Simulation summary

With HSE06 + SOC, we obtain for electrons in BaBiAlS4 (P21/m) a Seebeck coefficient at 600 K (doping 1e+18 per cm³) of -740 μV/K, a Seebeck coefficient at 600 K (doping 1e+19 per cm³) of -542 μV/K, a Seebeck coefficient at 600 K (doping 1e+20 per cm³) of -344 μV/K and a Seebeck coefficient at 600 K (doping 1e+21 per cm³) of -144 μV/K. With r²SCAN+rVV10, we obtain for NaGdSe2 (R-3m) a rms displacement along one axis at 298 K (Na) of 0.134 Å, a rms displacement along one axis at 298 K (Gd) of 0.089 Å and a rms displacement along one axis at 298 K (Se) of 0.092 Å. With r²SCAN+U, we obtain for monoclinic V₂Ga₂O₇ (C2/c, no. 15) a highest phonon frequency of 932 cm-1, a highest longitudinal phonon frequency at gamma of 931 cm-1, a mean phonon frequency of 387 cm-1, a Debye temperature of the mean phonon frequency of 742 K, a widest phonon gap of 0 cm-1 and a zero point energy of 71.9 meV/atom. With r²SCAN + SOC, we obtain for electrons in SnSiO3 (R-3) a highest power factor over relaxation time (300 K) of 19 ×10¹⁰ W/(m K² s), a highest power factor over relaxation time (600 K) of 38 ×10¹⁰ W/(m K² s) and a highest power factor over relaxation time (900 K) of 55 ×10¹⁰ W/(m K² s).